Compound, Symmetry, Case, Method, Electron work function [eV]
Ta8Rh, R-3, (10-10) facet, r²SCAN, 4.7